1. C10H10N2O6 (P2_1/c, #14): HSE06 hybrid DFT calculated band gap 2.57 eV
2. Rb5As2Br2 (Cmce): r2SCAN+rVV10 nearest neighbours (As–As) 2.41 Å, nearest neighbours (Rb–Br) 3.41 Å, nearest neighbours (Rb–As) 3.49 Å
3. silver copper fluoride (Ag5CuF6) (P-1, #2): r2SCAN meta-GGA site moments (Cu) 0.74 μB
4. K2Tb2ZrS6 (C2/m): r2SCAN+rVV10 shifted to the HSE06 gap refractive index at 589 nm (perpendicular to the ab plane) 2.24, refractive index at 589 nm (along a) 2.48, refractive index at 589 nm (along b) 2.49
5. potassium aluminum selenide (K3AlSe3) (P2_1/c, #14): r2SCAN+rVV10 formation energy -1.39 eV per atom
6. MnPtGa intermetallic (P-6m2, #187): r2SCAN meta-GGA reflectance (450 nm) 47 %, reflectance (550 nm) 49 %, reflectance (633 nm) 49 %, reflectance (650 nm) 49 %
7. La2ZrIr4Ge3 (P-4m2): r2SCAN meta-GGA shear modulus 55.8 GPa, Young's modulus 150 GPa, Poisson ratio 0.34, density 11.6 g/cm³, hydrostatic bulk modulus 155 GPa, universal anisotropy index 0.13
8. CeGdZn2As2O2 (P4mm, #99): r2SCAN meta-GGA hole mass (in the ab plane) 10 m_e, hole mass (along c) 26 m_e
9. cesium aluminum selenide (CsAlSe2) (C2/c, #15): r2SCAN + spin-orbit coupling valence spin splitting 0.00 meV, valence spin splitting coefficient α 0.00 eV Å, conduction spin splitting 0.00 meV, conduction spin splitting coefficient α 0.00 eV Å
10. sodium thallium aluminum fluoride (NaTl2AlF6) (R-3m, #166): HSE06 hybrid DFT calculated least direct gap 6.02 eV, calculated band gap with spin-orbit coupling 5.69 eV, calculated least direct gap with spin-orbit coupling 5.75 eV
11. ruthenium indium germanide (Ru2InGe) (P4/mmm, #123): r2SCAN meta-GGA volume 15.0 Å³ per atom
12. SrMg2S3 (P-3m1): r2SCAN shifted to the HSE06 gap refractive index at 589 nm (across c) 2.29, refractive index at 589 nm (along c) 2.31
13. CeMn2Al10 intermetallic (Cmcm, #63): r2SCAN meta-GGA formation energy -0.30 eV per atom
14. C8H14B2F8N2 (P21/c): r2SCAN+rVV10 mean Bader charge (C) 0.36 e, mean Bader charge (H) 0.12 e, mean Bader charge (B) 2.51 e, mean Bader charge (N) -1.30 e, mean Bader charge (F) -0.86 e
15. lithium thallium uranium selenide (LiTlUSe3) (Cmcm, #63): r2SCAN+rVV10 electrons per atom (filled shells, Se 4p) 4.5, band centre from the valence band top (filled shells, Se 4p) -2.36 eV
16. Ti3V2Mn3 intermetallic (Immm, #71): r2SCAN meta-GGA net magnetic moment 0.00 μB per atom